First-principles data

| crystal | symmetry | case | method | result |
|---|---|---|---|---|
| Te5Se | I4/mmm | - | r2SCAN+rVV10 | density 6.54 g/cm³; energy above competing phases 104 meV/atom; cohesive energy 2.44 eV/atom; states at Fermi level 0.52 per eV per atom |
| Ta3O7F | Cmmm | - | DFT-r2SCAN | density 8.44 g/cm³; energy above competing phases -1 meV/atom; cohesive energy 7.22 eV/atom |
| Li5Cu2Ge2 | P-3m1 | - | DFT-r2SCAN | density 4.11 g/cm³; energy above competing phases -5 meV/atom; cohesive energy 2.92 eV/atom; states at Fermi level 0.13 per eV per atom |
| VTc4Si3 | I4/mcm | - | DFT-r2SCAN | density 8.35 g/cm³; energy above competing phases 52 meV/atom; cohesive energy 5.97 eV/atom; states at Fermi level 0.86 per eV per atom |
| mitrofanovite Pt3Te4 | - | - | r2SCAN+rVV10 | density 10.97 g/cm³; energy above competing phases -6 meV/atom; cohesive energy 4.46 eV/atom; states at Fermi level 0.29 per eV per atom |
| Sc2HfTaOs4 | P4/mmm | - | DFT-r2SCAN | density 15.34 g/cm³; energy above competing phases -8 meV/atom; cohesive energy 7.48 eV/atom; states at Fermi level 0.26 per eV per atom |
| K2AlOHF5 | P2 | - | DFT-r2SCAN | density 2.61 g/cm³; energy above competing phases 72 meV/atom; cohesive energy 4.40 eV/atom |
| Ba2Zn2ClF7 | P2_1/m | - | DFT-r2SCAN | density 5.02 g/cm³; energy above competing phases 0 meV/atom; cohesive energy 4.47 eV/atom |
| CsGa3Se5 | P2_1/c | ISPIN = 1 | r2SCAN+rVV10 | density 4.55 g/cm³; cohesive energy 3.52 eV/atom |
| WFe5Al2 | R-3m | - | revTPSS | density 9.27 g/cm³; states at Fermi level 0.48 per eV per atom |
| W3IrC2 | P-6m2 | - | DFT-r2SCAN | density 17.72 g/cm³; energy above competing phases 48 meV/atom; cohesive energy 7.88 eV/atom; states at Fermi level 0.24 per eV per atom |
| LiMgScWN4 | Pc | - | DFT-r2SCAN | density 5.39 g/cm³; energy above competing phases 45 meV/atom; cohesive energy 5.51 eV/atom |